Simulation summary

the gas-phase dissociative ionization e⁻ + C2HF → C2H⁺ + F + 2 e⁻, parent molecule: fluoroacetylene / PBE0-D3(BJ)//ωB97X-D3(BJ) / thermochemical threshold energy at 0 K: 17.07 eV
gas-phase dissociative ionization e⁻ + Te(iPr)F → Te(iPr)⁺ + F + 2 e⁻ / CCSD(T)//ωB97X-D3(BJ) (remark: not checked against measurements) / thermochemical threshold energy at 0 K: 11.70 eV
polar dissociation of an isolated BCl₃(NH₃) molecule to BCl₃⁻ and NH₃⁺ by electron impact / r²SCAN-D4//ωB97X-D3(BJ) (remark: not checked against measurements) / thermochemical threshold energy at 0 K: 10.23 eV
gas-phase DEA reaction ZrCl(NH₂) + e⁻ → Zr(NH₂) + Cl⁻ / CCSD(T)//ωB97X-D3(BJ) (remark: not checked against measurements; a ground state's spin is unsure) / thermochemical threshold energy at 0 K: 1.51 eV
gas-phase electron-impact dissociative ionization e + Co(CO)(NO)(N₂) → Co(CO)(N₂)⁺ + NO + 2e / B2GP-PLYP-D3(BJ)//ωB97X-D3(BJ) (remark: not checked against measurements) / thermochemical threshold energy at 0 K: 8.02 eV
gas-phase reaction e + CuO → Cu⁺ + O + 2e / r²SCAN-D4//ωB97X-D3(BJ) (remark: not checked against measurements) / thermochemical threshold energy at 0 K: 11.43 eV
gas-phase ion-pair formation e⁻ + Ru(CO)4(NCMe) → Ru(CO)3(NCMe)⁻ + CO⁺ + e⁻, NCMe: acetonitrile / ωB97M-V//ωB97X-D3(BJ) (remark: not checked against measurements; far from the other functionals) / thermochemical threshold energy at 0 K: 14.78 eV
gas-phase ion-pair formation e⁻ + Ir(hfac)(cod) → Ir(hfac)⁻ + cod⁺ + e⁻, cod: 1,5-cyclooctadiene, hfac: hexafluoroacetylacetonato / r²SCAN-D4//ωB97X-D3(BJ) (remark: not checked against measurements; the double hybrid and the other functionals disagree) / thermochemical threshold energy at 0 K: 11.66 eV
dissociative electron ionisation of an isolated InFBr molecule into InBr⁺, atomic fluorine and 2 outgoing electrons / CCSD(T)//ωB97X-D3(BJ) (remark: not checked against measurements) / thermochemical threshold energy at 0 K: 11.98 eV
SiCl(OH)⁻ formation by electron attachment to gas-phase SiOCl(OH) with loss of a neutral oxygen atom / r²SCAN-D4//ωB97X-D3(BJ) (remark: not checked against measurements) / thermochemical threshold energy at 0 K: 5.11 eV
the gas-phase ion-pair formation e⁻ + Sn(dmamp)2 → Sn(dmamp)⁺ + dmamp⁻ + e⁻, dmamp: 1-dimethylamino-2-methyl-2-propoxo / ωB97M-V//ωB97X-D3(BJ) (remark: not checked against measurements) / thermochemical threshold energy at 0 K: 7.47 eV
the gas-phase dissociative electron attachment e⁻ + SnMe(NH2)2 → SnMe(NH2) + NH2⁻ / r²SCAN-D4//ωB97X-D3(BJ) (remark: not checked against measurements) / thermochemical threshold energy at 0 K: 1.10 eV
process e⁻ + SnCl₃(NC₄H₈) → SnCl₃⁻ + NC₄H₈ (DEA, gas phase), ligand: pyrrolidino / ωB97M-V//ωB97X-D3(BJ) (remark: not checked against measurements) / thermochemical threshold energy at 0 K: -1.63 eV
the gas-phase dissociative electron attachment e⁻ + ReO3(OMe) → ReO3⁻ + OCH3 / r²SCAN-D4//ωB97X-D3(BJ) (remark: not checked against measurements) / thermochemical threshold energy at 0 K: 1.00 eV
gas-phase ion-pair formation e⁻ + Te(SiMe3)F → Te(SiMe3)⁺ + F⁻ + e⁻ / r²SCAN-D4//ωB97X-D3(BJ) (remark: not checked against measurements) / thermochemical threshold energy at 0 K: 8.00 eV
dipolar dissociation (DD) channel e⁻ + InHBr₂ → Br⁻ + [InHBr]⁺ + e⁻ (gas phase) / B2GP-PLYP-D3(BJ)//ωB97X-D3(BJ) (remark: not checked against measurements) / thermochemical threshold energy at 0 K: 7.39 eV